DFT results

Task: estimate the r2SCAN+rVV10 result for Co (0001)/RuB₂ (110) (remark: this method failed its lab check).
Answer: work of separation W_sep 4.23 J m-2, adhesion energy Wad (capped at twice the metal's surface energy) 4.23 J m-2 and contact angle 49 deg

Task: estimate the r2SCAN+rVV10 result for P42/mnm CoF2(101) on Fm-3m Li2O(111).
Answer: work of separation W_sep 0.77 J m-2, shortest film–substrate distance 1.89 Å and interfacial dipole energy 1.99 eV

Task: estimate the r²SCAN result for Se in place of Si at the interface of TiSi(111) on Si(001) (1.12×10¹⁴ per cm²) (remark: an idealized interface; this method failed its lab check).
Answer: n-type Schottky barrier height 0.50 eV and SBH for holes 0.28 eV

Task: estimate the r2SCAN+rVV10 with HSE06 band edges result for HfS₂ (0001) (P-3m1) with a MgCu₂ (111) (Fd-3m) overlayer (remark: this method failed a lab check: a barrier's change between two metals on one substrate).
Answer: n-type Schottky barrier height 0.23 eV and p-type Schottky barrier height 1.62 eV

Task: estimate the r2SCAN+rVV10 result for NiAs (10-10) (P6₃/mmc)/TbZn (110) (Pm-3m).
Answer: work of separation W_sep 3.17 J m-2, shortest film–substrate distance 2.56 Å and work function difference (NiAs minus TbZn) 1.37 eV

Q: What does a dielectric-dependent hybrid + spin-orbit coupling give for the PbTiO₃/La₀.₅Bi₀.₅ScO₃ heterojunction, (001) orientation, at the in-plane lattice constant of PbTiO₃ (remark: this method failed a lab check: barrier for electrons)?
A: The band offset CBM(La₀.₅Bi₀.₅ScO₃) − CBM(PbTiO₃) is 1.183 eV.

Task: estimate the r2SCAN+rVV10 with HSE06 band edges result for Se (10-10) (P3₁21) on Sr₂PdO₃ (001) (Immm).
Answer: band offset VBM(Se) − VBM(Sr₂PdO₃) -0.41 eV and band offset CBM(Se) − CBM(Sr₂PdO₃) -0.87 eV

Q: What does r2SCAN+rVV10 give for HfO₂ (111) (Fm-3m) (distorted by relaxation)/TaN (100) (Fm-3m) (remark: it rests on a soft mode; an idealized interface; this method failed its lab check)?
A: The inverse interface capacitance 1/Ci (ions relaxed) is -1.4 m²/F and the static EOT adder with relaxed ions is -0.5 Å.

Task: estimate the r2SCAN+rVV10 result for P-6m2 WN(10-10) on F-43m BAs(110).
Answer: shortest film–substrate distance 1.48 Å and interfacial dipole energy -0.06 eV

Task: estimate the r2SCAN+rVV10 with HSE06 band edges result for Cu₃Au (111)/Ti-terminated CaTiO₃ (010).
Answer: n-type Schottky barrier height 0.47 eV

Q: What does r2SCAN+rVV10 with HSE06 band edges give for GeO₂ (100) (P4₂/mnm) on Ge₂Sb₂Te₅ (0001) (P-3m1)?
A: The band offset VBM(GeO₂) − VBM(Ge₂Sb₂Te₅) is -3.80 eV and the band offset CBM(GeO₂) − CBM(Ge₂Sb₂Te₅) is -0.38 eV.

Q: What does r²SCAN give for Pt3Ga on GaAs(001)?
A: The specific interfacial energy is 0.53 J m-2.

Q: What does r²SCAN give for Pt(001)/GaN(0001) interface with Si on the Ga site (2D concentration of 0.71×10¹⁴ atoms per cm²) (remark: a nearly equal site gives another shift; the reference site may not be converged; an idealized interface; this method failed its lab check on Si and Ge)?
A: The interfacial segregation energy relative to bulk GaN is -1.05 eV.

Q: What does r2SCAN+rVV10 give for C (110) (Fd-3m)/BaB₂O₄ (11-20) (R3c)?
A: The shortest film–substrate distance is 1.39 Å.

Q: What does r2SCAN with HSE06 band edges give for the Si (110)/Sc₅Si₃ interface, with Ca segregation (remark: this method failed its lab check)?
A: The n-type Schottky barrier height is 0.17 eV and the p-type Schottky barrier height is 0.95 eV.

Task: estimate the HSE06 + spin-orbit coupling result for the GaSb/CdSTe (Te fraction 0.5625) heterojunction, (110) orientation, at the in-plane lattice constant of GaSb (remark: this method failed a lab check: barrier for electrons).
Answer: band offset CBM(CdS₀.₄₃₇₅Te₀.₅₆₂₅) − CBM(GaSb) -0.339 eV

Q: What does r2SCAN+rVV10 with HSE06 band edges give for CaI₂ (0001) (P-3m1) with a Ti₃Al (0001) (P6₃/mmc) overlayer (remark: this method failed a lab check: a barrier's change between two metals on one substrate)?
A: The n-type Schottky barrier height is 1.26 eV and the p-type Schottky barrier height is 3.02 eV.

Q: What does r2SCAN with HSE06 band edges give for the ZnTe (001)/Ta₅Si₃ interface (remark: this method failed its lab check)?
A: The n-type Schottky barrier height is 1.57 eV and the p-type Schottky barrier height is 0.39 eV.

Q: What does r2SCAN+rVV10 with HSE06 band edges give for K₂Se₃ (100) (Cmc2₁) on GeAsSe (001) (Pnna)?
A: The band offset VBM(K₂Se₃) − VBM(GeAsSe) is 0.40 eV and the band offset CBM(K₂Se₃) − CBM(GeAsSe) is -0.39 eV.

Task: estimate the r2SCAN+rVV10 result for Pbcm CaNb2O4(100) on P4/nmm BaZrN2(001).
Answer: work of separation W_sep 0.88 J m-2, shortest film–substrate distance 2.18 Å and interfacial dipole energy 2.32 eV

Q: What does r2SCAN+rVV10 with HSE06 band edges give for CaTiO₃ (100) (Pnma) on PbSe (110) (Fm-3m)?
A: The band offset VBM(CaTiO₃) − VBM(PbSe) is -3.13 eV.

Task: estimate the r2SCAN+rVV10 result for ThP (100) (Fm-3m)/PtSn (10-10) (P6₃/mmc).
Answer: work of separation W_sep 1.68 J m-2, shortest film–substrate distance 2.59 Å and work function difference (ThP minus PtSn) -1.62 eV

Task: estimate the r2SCAN+rVV10 result for LuRh₂ (100) (Fd-3m)/Bi₄Se₃ (0001) (R-3m).
Answer: work of separation W_sep 2.16 J m-2, shortest film–substrate distance 2.52 Å and work function difference (LuRh₂ minus Bi₄Se₃) -1.58 eV

Task: estimate the r2SCAN+rVV10 result for Imm2 Cu2GeTe3(010) on P63/mmc MoSe2(0001) (remark: this method failed a lab check: work of separation).
Answer: work of separation W_sep 0.26 J m-2